DFT results

the reaction cyclo[CH(Si)CHCHCHCH]* → (Cp)* + Si* on Sc/Si-terminated ScSi(010) (axes c < a < b) by r2SCAN+rVV10//rev-vdW-DF2 (remark: not checked against measurements; the program warned about an electronic state) => ΔE_rxn (species adsorbed separately) -1.51 eV
cubic C in Fd3̄m, no. 227, O_C-As_C associate, charge +1 by DFT-r2SCAN (remark: such values missed their lab check) => initial-state EB(defective) − EB(pristine) for C 1s, averaged over 2 atoms 1.9 Å from the defect center 2.71 eV, C 1s XPS binding energy shift from the pristine host (initial-state approximation, one atom 2.0 Å away from the defect center) -0.14 eV, C 1s XPS binding energy shift from the pristine host (initial-state approximation, one atom 2.1 Å away from the defect center) 0.50 eV, initial-state EB(defective) − EB(pristine) for C 1s, averaged over 2 atoms 2.4 Å from the defect center 0.62 eV, initial-state ΔEB(C 1s) w.r.t. perfect crystal (avg. of 2 atoms at r = 2.5 Å from defect center, lower-valued of 2 site types at this r) 0.82 eV, initial-state C 1s core-level binding energy shift relative to the pristine crystal, averaged over 2 atoms at 2.5 Å from the defect center (higher value of 2 inequivalent site types at that distance) 1.35 eV